Simulation summary

A (010)-oriented surface of orthorhombic InPtSr in Pnma (6.8 Å thin film) was studied in r2SCAN, where its DOS near E$_{F}$ (about ±0.2 eV) equals 0.478 states/eV per atom.
A (100)-oriented surface of orthorhombic NbZrSb in Pnma (11.0 Å thin film) was studied in r2SCAN, where its DOS near E$_{F}$ (about ±0.2 eV) equals 0.666 states/eV per atom.
Within WC, the (110) surface of GaSnBi in I4mm (12.2 Å film) (remark: doubtful) is found to have a DOS near E$_{F}$ (about ±0.2 eV) of 0.430 states/eV per atom.
A (11-20)-oriented surface of rhombohedral Ru$_{2}$Mo$_{4}$NbTi in R-3m (11.0 Å thin film) was studied in HISS, where its DOS near E$_{F}$ (about ±0.2 eV) equals 0.746 states/eV per atom.
A (311)-oriented surface of cubic SnCu$_{3}$ in Pm-3m (10.3 Å thin film) was studied in r²SCAN+SOC, where its DOS near E$_{F}$ (about ±0.2 eV) equals 0.316 states/eV per atom.
A (10-10)-oriented surface of trigonal Sc$_{2}$C in P-3m1 (8.5 Å thin film) was studied in r2SCAN, where its DOS near E$_{F}$ (about ±0.2 eV) equals 1.008 states/eV per atom.
Within PBEsol, a (100) slab of Sn$_{2}$AgRh$_{2}$ (~11 Å thick, indexed on the ordered crystal's axes, outermost Rh replaced by Co) is found to have a DOS near E$_{F}$ (about ±0.2 eV) of 0.642 states/eV per atom, a spin polarisation in the vicinity of the Fermi level of -23.61 % and a largest local spin magnetic moment μ$_{spin}$ of 1.160 μB.
Within r2SCAN, the (100) surface of ScPd5Ag2 in I4/mmm (9.9 Å film) is found to have a DOS near E$_{F}$ (about ±0.2 eV) of 0.446 states/eV per atom.
Within HSE06, a (100) slab of Cu$_{4}$Mg$_{2}$Ca (~8 Å thick, indexed on the ordered crystal's axes, outermost Cu replaced by Ag) (remark: doubtful) is found to have a DOS near E$_{F}$ (about ±0.2 eV) of 0.234 states/eV per atom.
Within r2SCAN, a (110) slab of InZnPt (about 11 Å thick, with aluminum in place of the outermost indium) is found to have a DOS near E$_{F}$ (about ±0.2 eV) of 0.441 states/eV per atom.
Within HSE06, a (110)-oriented surface of monoclinic Nb$_{2}$O$_{3}$ in C2/c (8.8 Å thin film) is found to have a DOS near E$_{F}$ (about ±0.2 eV) of 0.221 states/eV per atom.
monoclinic W$_{2}$P$_{3}$ in C2/m was studied in EV93, where its DOS near E$_{F}$ (about ±0.2 eV) equals 0.326 states/eV per atom.
hexagonal Bi$_{2}$GaZr$_{6}$ in P-62m was studied in LDA, where its DOS near E$_{F}$ (about ±0.2 eV) equals 0.379 states/eV per atom.
The (001) surface of Ta5Ru6Pt in Immm (12.7 Å film) was studied in r²SCAN+SOC, where its DOS near E$_{F}$ (about ±0.2 eV) equals 0.620 states/eV per atom.
Within PBEsol, a (010)-oriented surface of monoclinic TiTa$_{3}$C$_{3}$Si in Cm (4.6 Å thin film) is found to have a DOS near E$_{F}$ (about ±0.2 eV) of 0.501 states/eV per atom.
Within HSE06, the (010) surface of La2PtSn2 in C2/m (9.3 Å film) is found to have a DOS near E$_{F}$ (about ±0.2 eV) of 0.703 states/eV per atom.
A (100)-oriented surface of tetragonal Ga$_{2}$Co$_{2}$Sr in I4/mmm (8.3 Å thin film) was studied in PBEsol (remark: doubtful), where its DOS near E$_{F}$ (about ±0.2 eV) equals 1.089 states/eV per atom and its spin polarisation in the vicinity of the Fermi level equals -41.22 %.
Within LDA, a sheet of Ta2Te2Se in C2/m (2 layers) is found to have a DOS near E$_{F}$ (about ±0.2 eV) of 0.407 states/eV per atom.
Within HSE06, the (001) surface of SrPdIn in Pnma (4.2 Å film) (remark: doubtful) is found to have a DOS near E$_{F}$ (about ±0.2 eV) of 0.581 states/eV per atom.
Within r²SCAN+rVV10, a (11-20)-oriented surface of rhombohedral Al$_{2}$CoTi in R-3m (5.5 Å thin film) is found to have a DOS near E$_{F}$ (about ±0.2 eV) of 0.728 states/eV per atom, a spin polarisation in the vicinity of the Fermi level of 2.88 % and a largest local spin magnetic moment μ$_{spin}$ of 1.733 μB.
monoclinic Pt$_{4}$La$_{3}$Ge$_{2}$ in C2/m was studied in r²SCAN+SOC, where its DOS near E$_{F}$ (about ±0.2 eV) equals 0.589 states/eV per atom.
A (100)-oriented surface of tetragonal Pd$_{2}$SrP$_{4}$ in I4/mmm (6.9 Å thin film) was studied in r2SCAN, where its DOS near E$_{F}$ (about ±0.2 eV) equals 0.153 states/eV per atom.
Within PBEsol, tetragonal Cu$_{2}$CoSc$_{3}$ in P4/mmm is found to have a DOS near E$_{F}$ (about ±0.2 eV) of 0.712 states/eV per atom, a spin polarisation in the vicinity of the Fermi level of 7.24 %, a shear modulus (VRH average) of 47.04 GPa, a Young's modulus (Voigt–Reuss–Hill average) of 123.0 GPa, an elastic modulus C$_{11}$ of 171.0 GPa and an elastic modulus C$_{12}$ of 70.24 GPa.
Within HSE06, a (10-10)-oriented surface of hexagonal AlPdLu in P-62m (12.4 Å thin film) (remark: doubtful) is found to have a DOS near E$_{F}$ (about ±0.2 eV) of 0.532 states/eV per atom.
Within optB86b-vdW, a (100) slab of Pd$_{8}$SbTe$_{2}$ (~7 Å thick, indexed on the ordered crystal's axes, outermost Te replaced by Se) is found to have a DOS near E$_{F}$ (about ±0.2 eV) of 0.430 states/eV per atom.
Within r²SCAN+rVV10, trigonal Ni$_{2}$ZrLaGe$_{2}$ in P-3m1 is found to have a DOS near E$_{F}$ (about ±0.2 eV) of 0.513 states/eV per atom.
A (010)-oriented surface of monoclinic Hf$_{2}$YCa$_{3}$As$_{6}$ in C2/m (5.9 Å thin film) was studied in HSE06, where its DOS near E$_{F}$ (about ±0.2 eV) equals 0.282 states/eV per atom.
The (100) surface of CrFe2Pd8 in C2/m (13.2 Å film) was studied in r2SCAN (remark: not the ground state), where its DOS near E$_{F}$ (about ±0.2 eV) equals 0.820 states/eV per atom, its spin polarisation in the vicinity of the Fermi level equals -1.48 % and its largest local spin magnetic moment μ$_{spin}$ equals 3.596 μB.
A (110)-oriented surface of tetragonal InLa$_{3}$Mg$_{2}$ in P4/mmm (11.0 Å thin film) was studied in HISS, where its DOS near E$_{F}$ (about ±0.2 eV) equals 0.838 states/eV per atom.
Within SOGGA, a (110)-oriented surface of L21 AlCu$_{2}$Sc (8.7 Å thin film) is found to have a DOS near E$_{F}$ (about ±0.2 eV) of 0.561 states/eV per atom.
A (100)-oriented surface of tetragonal Mg$_{3}$Si$_{2}$ in P4$_{3}$2$_{1}$2 (5.2 Å thin film) was studied in r2SCAN, where its DOS near E$_{F}$ (about ±0.2 eV) equals 0.237 states/eV per atom.
Within PBEsol, tetragonal NiCo$_{2}$Rh in I4/mmm is found to have a DOS near E$_{F}$ (about ±0.2 eV) of 1.169 states/eV per atom, an avg. Fermi velocity v$_{F}$ of 2.648 10⁵ m/s, a spin polarisation in the vicinity of the Fermi level of -59.95 % and a largest local spin magnetic moment μ$_{spin}$ of 1.849 μB.